crystal  system  theory  remark  result
gaseous Rh(NH2)3  name: triamidorhodium  G0W0@ωB97X-D3(BJ)//ωB97X-D3(BJ)  not checked against measurements  binding energy of occupied level 7 (counted from the highest, with levels of like energy grouped) 16.3 eV; binding energy of occupied level 8 (counted from the highest, with levels of like energy grouped) 25.8 eV
gaseous Sc(NH2)  name: amidoscandium  G0W0@ωB97X-D3(BJ)//ωB97X-D3(BJ)  not checked against measurements  binding energy of occupied level 7 (counted from the highest, with levels of like energy grouped) 39.2 eV
gaseous MoCp(allyl)(CO)  name: (allyl)(carbonyl)(cyclopentadienyl)molybdenum  G0W0@ωB97X-D3(BJ)//ωB97X-D3(BJ)  not checked against measurements; a ground state's spin is unsure  binding energy of occupied level 7 (counted from the highest, with levels of like energy grouped) 13.2 eV; binding energy of occupied level 8 (counted from the highest, with levels of like energy grouped) 13.3 eV; binding energy of occupied level 9 (counted from the highest, with levels of like energy grouped) 14.1 eV; binding energy of occupied level 10 (counted from the highest, with levels of like energy grouped) 14.1 eV; binding energy of occupied level 11 (counted from the highest, with levels of like energy grouped) 14.5 eV; binding energy of occupied level 12 (counted from the highest, with levels of like energy grouped) 14.6 eV
gaseous HfCp2(OMe)  name: bis(cyclopentadienyl)(methoxo)hafnium  G0W0@ωB97X-D3(BJ)//ωB97X-D3(BJ)  not checked against measurements  binding energy of occupied level 7 (counted from the highest, with levels of like energy grouped) 10.3 eV; binding energy of occupied level 8 (counted from the highest, with levels of like energy grouped) 12.8 eV; binding energy of occupied level 9 (counted from the highest, with levels of like energy grouped) 13.0 eV; binding energy of occupied level 10 (counted from the highest, with levels of like energy grouped) 13.6 eV; binding energy of occupied level 11 (counted from the highest, with levels of like energy grouped) 14.8 eV; binding energy of occupied level 12 (counted from the highest, with levels of like energy grouped) 14.9 eV
gaseous Mo(CO)2(NO)  name: dicarbonyl(nitrosyl)molybdenum  G0W0@ωB97X-D3(BJ)//ωB97X-D3(BJ)  not checked against measurements  binding energy of occupied level 7 (counted from the highest, with levels of like energy grouped) 15.1 eV; binding energy of occupied level 8 (counted from the highest, with levels of like energy grouped) 15.5 eV; binding energy of occupied level 9 (counted from the highest, with levels of like energy grouped) 15.9 eV; binding energy of occupied level 10 (counted from the highest, with levels of like energy grouped) 16.2 eV; binding energy of occupied level 11 (counted from the highest, with levels of like energy grouped) 18.1 eV; binding energy of occupied level 12 (counted from the highest, with levels of like energy grouped) 18.5 eV
gaseous GeH3Et  name: ethylgermane  G0W0@ωB97X-D3(BJ)//ωB97X-D3(BJ)  -  binding energy of occupied level 7 (counted from the highest, with levels of like energy grouped) 18.0 eV
gaseous ScFCl2  name: dichlorofluoroscandium  G0W0@ωB97X-D3(BJ)//ωB97X-D3(BJ)  not checked against measurements  binding energy of occupied level 7 (counted from the highest, with levels of like energy grouped) 24.4 eV; binding energy of occupied level 8 (counted from the highest, with levels of like energy grouped) 35.5 eV
gaseous Ir(NH3)  name: ammineiridium  G0W0@ωB97X-D3(BJ)//ωB97X-D3(BJ)  not checked against measurements  binding energy of occupied level 7 (counted from the highest, with levels of like energy grouped) 7.8 eV; binding energy of occupied level 8 (counted from the highest, with levels of like energy grouped) 14.4 eV; binding energy of occupied level 9 (counted from the highest, with levels of like energy grouped) 18.4 eV; binding energy of occupied level 10 (counted from the highest, with levels of like energy grouped) 29.5 eV
gaseous YCl3(CO)  name: carbonyltrichloroyttrium  G0W0@ωB97X-D3(BJ)//ωB97X-D3(BJ)  not checked against measurements  binding energy of occupied level 7 (counted from the highest, with levels of like energy grouped) 21.5 eV; binding energy of occupied level 8 (counted from the highest, with levels of like energy grouped) 23.8 eV; binding energy of occupied level 9 (counted from the highest, with levels of like energy grouped) 24.1 eV; binding energy of occupied level 10 (counted from the highest, with levels of like energy grouped) 33.8 eV; binding energy of occupied level 11 (counted from the highest, with levels of like energy grouped) 37.6 eV
gaseous ReO2F  name: fluorodioxorhenium  G0W0@ωB97X-D3(BJ)//ωB97X-D3(BJ)  not checked against measurements  binding energy of occupied level 7 (counted from the highest, with levels of like energy grouped) 15.9 eV; binding energy of occupied level 8 (counted from the highest, with levels of like energy grouped) 16.8 eV; binding energy of occupied level 9 (counted from the highest, with levels of like energy grouped) 17.3 eV; binding energy of occupied level 10 (counted from the highest, with levels of like energy grouped) 18.2 eV; binding energy of occupied level 11 (counted from the highest, with levels of like energy grouped) 29.6 eV; binding energy of occupied level 12 (counted from the highest, with levels of like energy grouped) 30.3 eV
gaseous Mo(CO)4(N2)  name: tetracarbonyl(dinitrogen)molybdenum  G0W0@ωB97X-D3(BJ)//ωB97X-D3(BJ)  not checked against measurements  binding energy of occupied level 7 (counted from the highest, with levels of like energy grouped) 15.8 eV; binding energy of occupied level 8 (counted from the highest, with levels of like energy grouped) 16.4 eV; binding energy of occupied level 9 (counted from the highest, with levels of like energy grouped) 17.0 eV; binding energy of occupied level 10 (counted from the highest, with levels of like energy grouped) 18.2 eV; binding energy of occupied level 11 (counted from the highest, with levels of like energy grouped) 18.7 eV; binding energy of occupied level 12 (counted from the highest, with levels of like energy grouped) 19.0 eV
gaseous GaMe(NEt2)  name: (diethylamido)(methyl)gallium  G0W0@ωB97X-D3(BJ)//ωB97X-D3(BJ)  not checked against measurements  binding energy of occupied level 7 (counted from the highest, with levels of like energy grouped) 12.9 eV; binding energy of occupied level 8 (counted from the highest, with levels of like energy grouped) 13.4 eV; binding energy of occupied level 9 (counted from the highest, with levels of like energy grouped) 13.9 eV; binding energy of occupied level 10 (counted from the highest, with levels of like energy grouped) 14.3 eV; binding energy of occupied level 11 (counted from the highest, with levels of like energy grouped) 15.4 eV; binding energy of occupied level 12 (counted from the highest, with levels of like energy grouped) 15.8 eV